Calculations on a freestanding (011)-oriented Hf₀.₅Zr₀.₅O₂ thin film 8 cation layers thick, cut from the ferroelectric orthorhombic Pca2_1 phase (polar axis along c, alternating Hf and Zr planes, 1 OH⁻ adsorbed on the positive surface and 1 H⁺ on the negative surface per 37 Å² cell) with HSE06 on r2SCAN+rVV10 geometries (remark: not checked against measurements) yield a specific surface energy (mean of both faces, relative to the crystal and free H2O at 0 K) of 1.08 J m-2, a total energy referenced to the bulk monoclinic (P21/c) crystal and isolated H₂O molecules at T = 0 K of 382.1 meV per cation and a bulk energy difference ΔE, parent phase minus monoclinic (P21/c) phase of 66.5 meV per cation.
With LDA on r2SCAN+rVV10 geometries, we obtain for a free-standing (101) film of 4 cation layers cut from polar orthorhombic (Pca21) ZrO2 (polar axis c, with 1 × (F⁻ added on the positive face and O replaced by F on the negative face) per 37 Å² cell) (remark: not checked against measurements) a specific surface energy (mean of both faces, relative to the crystal and free HF and H2O at 0 K) of 1.13 J m-2, an E_rel w.r.t. bulk monoclinic P21/c, HF(g) and H₂O(g) at 0 K of 695.5 meV per cation, a bulk energy difference ΔE, parent phase minus monoclinic (P21/c) phase of 40.1 meV per cation, a surface charge-pair formation energy E_f with respect to the clean film (per pair, HF in, H₂O out, favorable if negative) of -3.232 eV and a vacuum level offset ΔE_vac (positive polar face minus negative polar face) of -0.65 eV.
Calculations on the (131) surface of ZrSi₂ (zirconium disilicide) (Cmcm, no. 63) (outer planes as cut: Si2/ZrSi/Si/Zr at depths of 0.0/0.2/2.1/2.2 Å, axes: 3.7 × 14.8 × 3.7 Å) with r2SCAN+rVV10//rev-vdW-DF2 (remark: not checked against measurements) yield a specific surface energy (at mid-range chemical potentials) of 2.31 J m-2.
With r2SCAN+rVV10, we obtain for a freestanding 6-cation-layer (001) slab cleaved from bulk C2/m β-Ga₂O₃ (indexed with a = 12.2 Å, b = 3.0 Å, c = 5.8 Å, (2×1) slab, each surface with 4 adsorbed HF per 37 Å²) (remark: not checked against measurements) a specific surface energy (mean of both faces, relative to the crystal and free HF at 0 K) of -0.89 J m-2, an energy relative to the bulk β (C2/m) phase and free HF at 0 K of -172.3 meV per cation and a total-energy change on adsorption per HF added to the pristine slab (negative if stabilizing) of -1.604 eV.
With r2SCAN+rVV10, we obtain for a free-standing (011) slab of antipolar orthorhombic (Pbca) HfO₂ with 8 cation layers (reference cell for hkl: 10.0 × 5.2 × 5.0 Å, adsorbate loading per face: 3 H₂O per 72 Å²) (remark: this method missed its lab check) a specific surface energy (mean of both faces, relative to the crystal and free H2O at 0 K) of 0.71 J m-2 and a total-energy change on adsorption per H₂O added to the pristine slab (negative if stabilizing) of -2.215 eV.
With r2SCAN+rVV10, we obtain for a self-supporting (100)-cut sheet of tetragonal anatase (I41/amd) TiO₂ made up of 8 layers of cations (2×1 cell, with 4 × (O replaced by 2 F) on each face per 72 Å² cell) (remark: not checked against measurements) a specific surface energy (mean of both faces, relative to the crystal and free HF and H2O at 0 K) of -0.49 J m-2, a surface reaction energy for HF on the bare film, per O swapped for 2 F with H₂O eliminated (negative if downhill) of -1.636 eV, an absolute difference in E_vac between the top and bottom surfaces of 0.00 eV and an ionisation potential shift relative to the clean slab (measured from the bulk valence band maximum, averaged over the two faces) of 2.29 eV.
With RPBE//rev-vdW-DF2, we obtain for the (101̄1) surface of VSi₂ (vanadium disilicide) (P6₂22, no. 180) (outer planes as cut: Si/VSi/V/VSi at depths of 0.0/0.5/1.1/1.7 Å) (remark: not checked against measurements) a specific surface energy (at mid-range chemical potentials) of 2.03 J m-2.
With r2SCAN+rVV10//rev-vdW-DF2, we obtain for the (100) surface of Mo₅Si₃ (pentamolybdenum trisilicide) (I4/mcm, no. 140) (outer planes as cut: Si2/Mo2/Mo2/Si2 at depths of 0.0/0.6/1.0/1.6 Å, axes: 9.7 × 9.7 × 4.9 Å) (remark: not checked against measurements) a specific surface energy (at mid-range chemical potentials) of 2.80 J m-2.
Calculations on free-standing wz-GaN(101̄0) (bulk space group P6_3mc, thickness of 6 cation layers) (unpassivated) with PBEsol on r2SCAN+rVV10 geometries (remark: not checked against measurements) yield a specific surface energy (mean of both faces) of 1.77 J m-2, an E − E_bulk(wurtzite, P63mc) of 304.4 meV per cation and an absolute difference in E_vac between the top and bottom surfaces of 0.00 eV.
Experimentally, Mo (bcc, Im-3m) has a mean surface energy of 2.2 J/m². With LDA on rescaled PBEsol geometries, we obtain for the (533) surface of Mo (molybdenum) (Im3̄m, no. 229) (miscut from (211), without reconstruction) (remark: not checked against measurements) a specific surface energy of 3.46 J m-2.
With RPBE//rev-vdW-DF2, we obtain for the (001) surface of Al3Ti (I4/mmm) (outer planes as cut: AlTi/Al2/AlTi/Al2 at depths of 0.0/2.2/4.3/6.5 Å, axes: 3.8 × 3.8 × 8.6 Å) (remark: not checked against measurements) a specific surface energy (at mid-range chemical potentials) of 2.07 J m-2.
With r2SCAN+rVV10, we obtain for a free-standing (100)-cut membrane of rutile-structured SnO₂ (P42/mnm) comprising 3 cationic layers (unpassivated) (remark: not checked against measurements) a specific surface energy (mean of both faces) of 1.67 J m-2, an energy difference ΔE relative to the bulk tetragonal rutile (P42/mnm) phase of 1057.1 meV per cation and an absolute difference in E_vac between the top and bottom surfaces of 0.00 eV.
With one-shot HSE06 on r2SCAN+rVV10 orbitals and geometries, we obtain for a free-standing (0001) film of 3 cation layers cut from wurtzite (P63mc) ZnO (2×2 cell, with 2 × (OH⁻ added on the positive face and H⁺ added on the negative face) per 36 Å² cell) (remark: not checked against measurements) a specific surface energy (mean of both faces, relative to the crystal and free H2O at 0 K) of 0.45 J m-2 and a total energy minus the energies of bulk wurtzite (B4, P63mc) and isolated H₂O at 0 K of 167.4 meV per cation.
With RPBE//rev-vdW-DF2, we obtain for the (102) surface of Al₃Ta (tantalum trialuminide) (I4/mmm, no. 139) (axes: 3.8 × 3.8 × 8.6 Å) (remark: not checked against measurements) a specific surface energy of 2.05 J m-2.
With LDA on r2SCAN+rVV10 geometries, we obtain for a free-standing (100) film of 9 cation layers cut from rock salt (Fm-3m) MgO (bare) (remark: not checked against measurements) a specific surface energy (mean of both faces) of 1.20 J m-2, an energy relative to the bulk rock salt (Fm-3m) phase of 145.3 meV per cation and an absolute difference in E_vac between the top and bottom surfaces of 0.00 eV.
Calculations on the (210) surface of NiAl (nickel monoaluminide) (Pm3̄m, no. 221) (outer planes as cut: Al/Ni/Al/Ni at depths of 0.0/0.6/1.3/1.9 Å) with optB88-vdW//rev-vdW-DF2 (remark: not checked against measurements) yield a specific surface energy (at mid-range chemical potentials) of 1.85 J m-2.